First-principles data

| Compound | Space group | Case | Theory | Cell volume per atom [A^3/atom] |
|---|---|---|---|---|
| GeSi2N4 | No. 9 | -3% strain applied along the [001] axis | GFN1-xTB (tight binding) | 10.7 |
| Au4PbSnP4 | No. 38 | - | PET-MAD-S 1.6 (machine-learned potential) | 20.9 |